Calculated properties

Compound  Symmetry  Theory  Shear elastic modulus [GPa]  Modulus of elasticity in tension [GPa]  Poisson's ratio  Density ρ [g/cm3]  Bulk modulus under hydrostatic loading [GPa]  A^U  experiment
CuZn2TeO6  P2_1/c  r2SCAN meta-GGA  57.8  153  0.32  6.48  127  1.5  -
ZrSe2  P63mc  r²SCAN+rVV10  19.9  49.8  0.25  5.30  27.4  5.6  ZrSe2 (hexagonal, P-3m1): density 5.48 g/cm³
Pd3Ga2Al8  Cmmm  r2SCAN meta-GGA  40.7  108  0.33  5.14  104  1.8  -
Pt2CuAl  I4/mmm  r2SCAN meta-GGA  80.5  215  0.33  14.5  217  0.78  -